Simulation summary

| compound | symmetry | case | method | remark | result |
|---|---|---|---|---|---|
| monoclinic hafnia | #14 | nitrogen atom occupying an oxygen lattice site (4-fold site), N doping level: 6.25% | r2SCAN meta-GGA | - | cell spin magnetic moment 1 μB; highest spin moment of any atom 0.495 μB |
| Ge$_{3}$SiO$_{8}$ | #12 | neutral vacancy on the germanium sublattice (site 2 of 2), simulation box of 36 atoms | SCAN | - | cell spin magnetic moment 3.998 μB; highest spin moment of any atom 0.566 μB |
| scheelite lanthanum niobate | - | zirconium atom occupying a lanthanum lattice site, substitution level 1/4 | DFT (PBE) | - | cell spin magnetic moment 0.944 μB |
| SnSi$_{4}$C$_{5}$ | #156 | neutral vacancy on the tin sublattice, simulation box of 40 atoms | revPBE+D3(BJ) | doubtful: the moment doesn't fit the electron count, so bands are partly filled on this k-mesh | cell spin magnetic moment 1.113 μB; highest spin moment of any atom 0.392 μB |
| Cu$_{2}$AlGaS$_{4}$ | #164 | neutral fluorine interstitial, simulation box of 32 atoms | AM05 | - | cell spin magnetic moment 0.965 μB; highest spin moment of any atom 0.169 μB |
| P-gold monobromide | - | platinum atom occupying a gold lattice site, substitution level 1/16 | DFT-LDA | doubtful | cell spin magnetic moment 0.001 μB; highest spin moment of any atom 0.000 μB |
| Ho$_{3}$ScN$_{4}$ | #221 | neutral vacancy on the nitrogen sublattice (next to 6 Ho), simulation box of 32 atoms | r2SCAN meta-GGA | not the ground state; doubtful: the cells may be in different spin or electronic states, so their differences needn't come from the stated change | cell spin magnetic moment 47.39 μB; highest spin moment of any atom 3.920 μB |
| SnSiGe$_{2}$ | #156 | phosphorus atom occupying a germanium lattice site (next to 4 Si), substitution level 1/16 | DFT (PBE) | doubtful: the moment doesn't fit the electron count, so bands are partly filled on this k-mesh | cell spin magnetic moment 0.810 μB; highest spin moment of any atom 0.057 μB |
| gamma-germanium(IV) nitride | - | indium atom occupying a germanium lattice site (4-fold site), substitution level 1/12 | DFT (PBE) | doubtful: the moment doesn't fit the electron count, so bands are partly filled on this k-mesh | cell spin magnetic moment 0.879 μB; highest spin moment of any atom 0.140 μB |
| Ga$_{2}$AlN$_{3}$ | #44 | mercury atom occupying a gallium lattice site, substitution level 1/10 | DFT-LDA | doubtful: the moment doesn't fit the electron count, so bands are partly filled on this k-mesh | cell spin magnetic moment 0.626 μB; highest spin moment of any atom 0.126 μB |
| sodium sulphate-V | - | vanadium atom occupying a sulfur lattice site, V doping level: 25% | DFT-LDA | - | cell spin magnetic moment 1 μB; highest spin moment of any atom 0.140 μB |
| Y$_{2}$Hf$_{2}$O$_{7}$ (yttrium hafnate) | #12 | neutral vacancy on the hafnium sublattice, simulation box of 33 atoms | DFT (PBEsol) | - | cell spin magnetic moment 4 μB; highest spin moment of any atom 0.785 μB |